DFT results

| compound | case | functional | closest C(ads)–Ir(surf) contact [Å] | C–O bond length in the adsorbate [Å] |
|---|---|---|---|---|
| CO* on Ir(111) at a CO precoverage of 3.9 nm⁻² | simulation cell of 1.03 nm² in the surface plane | rev-vdW-DF2 | 1.85 | 1.16 |